According to binary-encounter-Bethe (BEB) theory on G0W0 levels//ωB97X-D3(BJ), gaseous LaMe3 (name: trimethyllanthanum) (remark: not checked against measurements) has a total electron-impact ionization cross section Q_ion(70 eV) of 18.1 Å², a total electron-impact ionization cross section Q_ion(100 eV) of 17.0 Å², a total electron-impact ionization cross section Q_ion(200 eV) of 12.9 Å², a total electron-impact ionization cross section Q_ion(500 eV) of 7.31 Å² and a total electron-impact ionization cross section Q_ion(1000 eV) of 4.36 Å².

According to ωB97M-V/C-PCM//B3LYP-D4, the aqueous cleavage of the Si-N bond of Si(NH2)2-NH in the ring Si(NH2)2NH(SiH2NH)3 (a cluster model of silicon nitride) by water (helped by H3PO4) (3 further explicit waters, etchant at 1 mol/L, associative path) (remark: this method missed its lab check; in ωB97M-V/SMD it lies below a neighboring minimum, so is no barrier from that side) has a fourth transition-state free energy with respect to infinitely separated reactants (hydrogen transfer, 25 °C) of -15.3 kJ mol⁻¹.

According to LAK on r2SCAN geometries, a Ga atom (bonded to 4 O; to 5 O without the defect; 2.84 Å from the defect) at interstitial H (charge -1; as a hydroxyl; nearest metals Ga at 2.4 Å, In at 2.6 Å, Ga at 2.7 Å, Ga at 2.8 Å and Ga at 3.1 Å) in amorphous In-Ga oxide (In:Ga = 1:2) (remark: such values missed their lab check; a learned potential made the glass; metals trap two of the electrons, and in HSE06 such forms are almost never as stable as charge +1; includes a lasting rearrangement of the glass) has a quadrupole interaction constant C_Q of the ⁷¹Ga nucleus of 23.1 MHz.

According to r2SCAN+rVV10, ZrO2 (polar orthorhombic Pca2₁) doped with La on 6.25% of the cation sublattice and charge-balanced by vacancies on 1.56% of O sites (clamped to the polar phase's (111) plane at -1% biaxial strain, in its own lowest orientation, one quasi-random Zr30La2O63 cell) (remark: not checked against measurements) has a calculated band gap (counting any defect levels) of 3.84 eV.

At the PBE0-D3(BJ)/SMD//B3LYP-D4 level, the Si-H bond of Si(SiH3)F2-H, a model cluster for silicon, oxidized by aqueous peroxyacetic acid in the presence of HF (3 further explicit waters, etchant at 1 mol/L, its parts already together, multistep oxidation) (remark: this method missed its lab check; the change with temperature is unreliable) shows a per-bond log10 TST rate (rate in s⁻¹) for 1 M preassociated etchant at T = 80 °C of 2.7.

At the r2SCAN-D4/SMD//B3LYP-D4 level, Hf–O scission in HfO2 by NH2OH(aq) (attacking atom: O, cluster model: Hf(OH)3-OHf(OH)3) (3 further explicit waters, etchant at 1 mol/L, a path on which the metal first binds the new group) (remark: this method missed its lab check; the metal has fewer neighbors than in many solids, so may react far more easily than its film; the metal may hold too few waters; ωB97M-V's barriers on metals are below measured ones; forms with a further bridge, which can be much lower, were left out) shows an effective activation Gibbs energy at 25 °C (maximum rise above the lowest preceding minimum, reactants included) of 49.4 kJ mol⁻¹ and a log10 of the per-bond transition state theory rate in s⁻¹ at 25 °C in 1 M etchant of 4.1.

According to rev-vdW-DF2//r2SCAN+rVV10, a neutral Pb atom on Si's site in clean Si(001)-2×1 with +1.5% in-plane biaxial strain (2.44 nm² cell) (remark: r2SCAN+rVV10 missed its lab check; includes a rearrangement of the surface) has a segregation energy from the ninth to the third atomic layer (under a dimer row), negative if favourable of -0.24 eV.

According to DD-PBE0 on HSE06 geometries, the Al_Zr–Ge_Zr center in baddeleyite (ZrO2) (charge 0, spin 1/2, about C1 symmetry, nucleus: Zr with 7 O at 2.03 to 2.29 Å, 2.21 Å from the atom with the most spin) (remark: a lower, rearranged state exists; the isotropic part lacks core polarization) has an axial hyperfine parameter b of ⁹¹Zr (defined by A∥ = a + 2b) of -0.95 MHz.

According to HISS, the F_C–V_C center in 4H-SiC (on the quasi-cubic site of C and the quasi-cubic site of C, net spin 1 μB at charge +2 and 0 μB at charge +1, in a metastable form at charge +1) has a mass-weighted atomic displacement between the relaxed +2 and +1 charge states of 1.32 amu^½ Å and a largest single-atom relaxation between charge states +2 and +1 of 0.20 angstrom.

According to DFT (PBEsol), the band of the antisymmetric Mo-F stretch of F bonded to Mo (one mode per cell) at the reacting site after the step MoF6 → MoF5* + F* on bare α-Al2O3(0001) (1.4 nm² cell) (remark: the product may have lower forms) has an average length of the stretching bonds of 1.852 angstrom.

According to HSE06 ΔSCF on HSE06+D3(BJ) geometries, an O atom (bonded to 3 Hf at 2.04 to 2.51 Å; 1.9 Å from the defect's centre; 2.8 Å into the amorphous HfO2 from the interface) at an O vacancy (charge +2; 2.1 Å into the amorphous HfO2 from the interface) in a stack of 1L WS2 covered by amorphous HfO2 (remark: atoms' shifts narrowly missed their lab check; one small model of the interface; includes a wider rearrangement of the stack) has an O 1s core-level shift relative to the same atom in the defect-free structure of 0.50 eV.

According to HSE06 ΔSCF on r2SCAN geometries, a Zn atom (with a share of the trapped electrons; neighbours O at 1.94, 2.10 and 2.41 Å; nearest metal Ga at 2.43 Å; 2.78 Å from the defect) at interstitial H (charge -1; as a hydroxyl; nearest metals In at 2.6 Å, Zn at 2.8 Å, In at 2.8 Å, In at 2.9 Å and In at 3.0 Å) in amorphous multicomponent oxide with In, Ga and Zn cations in a mole ratio of 3:1:1 (remark: not checked against measurements; a learned potential made the glass; it may ionize in a larger cell; metals trap two of the electrons, and in HSE06 such forms are almost never as stable as charge +1; includes a lasting rearrangement of the glass; without the cell's charged background, about 0.2 eV higher per unit of positive charge) has an E_B(Zn 2p) − ⟨E_B(Zn 2p, defect-free film)⟩ of -0.04 eV.

At the DD-r2SCAN level, Sc on Zn's site in ZnTe (space group F-43m) (net spin 0 μB at charge +1 and 1 μB at charge 0) (remark: such barriers missed their lab check, and real ones can be far lower) shows a classical electron capture barrier at charge +1 from the configuration coordinate diagram of 0.43 eV and a Marcus barrier for electron capture in charge state +1 of 0.41 eV.

At the transition-state theory on PBEsol with r2SCAN+rVV10's prefactor level, a single Sn adatom on W(100) (remark: the same calculation in r2SCAN+rVV10 missed its lab check on barriers) shows a rate constant k_hop(25 °C) per path, easiest direction of 7.4e-09 s⁻¹, a rate constant k_hop(100 °C) per path, easiest direction of 0.00011 s⁻¹, a rate constant k_hop(250 °C) per path, easiest direction of 6.4 s⁻¹ and a rate constant k_hop(400 °C) per path, easiest direction of 2800 s⁻¹.

According to r2SCAN+rVV10, non-polar orthorhombic (Pbcn) HfO2 with N on 1.56% of the anion sites and F on 1.56% of the anion sites (stress-free, Hf32O62NF cell) has a mean Bader charge on Hf atoms of 2.73 e, a mean Bader charge on O atoms of -1.37 e, a mean Bader charge on N atoms of -1.71 e and a mean Bader charge on F atoms of -0.83 e.

At the LAK on r2SCAN geometries level, an O atom (bonded to 1 Ga and 3 Zn; 3.45 Å from the defect) at interstitial H (charge -1; as a hydroxyl; nearest metals Zn at 2.6 Å, Zn at 2.7 Å, Zn at 2.9 Å, Ga at 3.0 Å and In at 3.2 Å) in amorphous multicomponent oxide with In, Ga and Zn cations in a mole ratio of 1:3:6 (remark: such values missed their lab check; a learned potential made the glass; it may ionize in a larger cell; metals trap two of the electrons, and in HSE06 such forms are almost never as stable as charge +1) shows a ¹⁷O QCC (C_Q) of -1.84 MHz.